## cubic magnesium oxide (MgO) (Fm-3m), gold atom occupying a magnesium lattice site (Au_Mg), charge +3, atom: Mg with 6 O at 2.03 to 2.17 Å, 3.1 Å from the defect
HSE06 ΔSCF on r2SCAN geometries results
remark: such values missed their lab check, which had only other elements; the frozen core may make Mg's shifts 10 to 20% too large
Mg 2p XPS chemical shift relative to the defect-free host: 1.24 eV